DFT results

Task: estimate the DFT-LDA result for an ultrathin sheet of TaPtTe$_{5}$ (Cmcm, orthorhombic) (number of layers: 2).
Answer: electronic density of states near the Fermi level (within about 0.2 eV) 0.265 states/eV per atom

Q: What does HSE06+D3(BJ) give for As$_{\mathrm{Te}}$ (site 1 of 4) in ZrSeTe (Cm, monoclinic) (sublattice concentration 1/12)?
A: The substitution energy is 1.15 eV.

Q: What does r²SCAN give for Al$_{\mathrm{Mg}}$ (site 2 of 2) in Ba$_{5}$CaMg$_{4}$ (P4/mmm, tetragonal) (sublattice concentration 1/16)?
A: The substitution energy is -0.16 eV.

Q: What does r²SCAN give for Fe$_{6}$Co (0001) (R-3m, rhombohedral) (slab thickness = 5.7 Å)?
A: The work function Φ is 3.80 eV.